{"compound": "4H-silicon carbide", "system": "Be_Si-H_i pair, 4H polytype, charge 0, spin 1/2, on the quasi-cubic site of Si, about C1 symmetry, nucleus: H with 1 C at 1.08 Å, part of the defect, 2.45 Å from the atom with the most spin", "method": "PBEsol on HSE06 geometries", "isotropic component of the ¹H hyperfine tensor [MHz]": -0.35, "¹H anisotropic hyperfine constant b (A∥ = a + 2b) [MHz]": 1.37, "∫(ρ↑ − ρ↓) dV over the atom's Voronoi cell [electrons]": 0.004}